[r2SCAN] KRbH₂I₄ [I422, no. 97]: atomic volume = 36.7 Å^3/atom
[PBEsol] ScHfN [P3m1, no. 156]: K0 = 133 GPa
[r2SCAN] SrPtAs [P-6m2]: density ρ = 8.366 g/cc, mean nearest-neighbour distance = 2.755 Å, a-axis length = 4.268 Å, unit-cell parameter c = 4.500 Å, mean Sr-site bond distance (CN = 12) = 3.337 Å
[rev-vdW-DF2] Na2GeBr4 [Cmmm]: computed smallest direct gap = 3.005 eV
[PET-OMat-S (machine-learned potential)] NaMgAsO₄ [I-4, no. 82], at 20 GPa (remark: without LO-TO splitting): highest-frequency Γ mode without LO–TO splitting = 858 1/cm
[r2SCAN-L] hcp iron [P6₃/mmc, no. 194], +1.5% biaxial strain in the (11-20) plane: electronic density of states near the Fermi level (within about 0.2 eV) = 1.313 states/eV per atom, average electron speed at the Fermi level = 3.485 10⁵ m/s, energy relative to the unstrained structure = 7.803 meV per atom, average of the two in-plane principal stresses (tension taken as positive) = 9.002 GPa
[r2SCAN] TiTaNb2Ge2 [P4mm]: electronic density of states near the Fermi level (within about 0.4 eV) = 0.462 states/eV per atom
[mBEEF] ZrCuGe₂ [P4/nmm, no. 129]: ΔEf = -0.54 eV atom⁻¹
[MACE-MPA-0 (machine-learned potential)] Sr₄Mn₄Sn₃Ge [I4mm, no. 107] (remark: not the ground state): ΔEf = -0.28 eV atom⁻¹
[HSE06] Ba₃Ti₂S₆ [I4/mmm, no. 139], +1% biaxial strain in the (001) plane: total magnetic moment per atom = 0.18 μ_B/atom
[BLYP] RuPdP [F-43m, no. 216]: K0 = 163 GPa
[r2SCAN] Sr4Ir4AlCdSi2 [I4mm]: electronic density of states near the Fermi level (within about 0.4 eV) = 0.386 states/eV per atom
[r2SCAN+D3(BJ)] CdI2-type vanadium ditelluride, -4.5% biaxial strain in the (0001) plane, other dimensions held: computed band gap Eg = 0.00 eV
[PBEsol] Cs₄BeBi₂ [R-3m, no. 166] (remark: doubtful): mean clamped-ion dielectric constant = 5.619, directionally averaged long-wavelength refractive index = 2.370
[HSE06+D3] 3R-MoS2 [R3m], +2.4% shear strain between [1-100] and [0001]: computed smallest direct gap = 2.283 eV, energy relative to the unstrained structure = 0.469 meV per atom, shear stress τ = 0.356 GPa
[MS2] Zr3NiCu2Al3 [P-62m]: electronic density of states near the Fermi level (within about 0.2 eV) = 0.516 states/eV per atom